Calculated properties

CuTa2Te4 (Pm) was studied in r²SCAN+rVV10, where its magnetic moment per atom equals 0.00 μB per atom.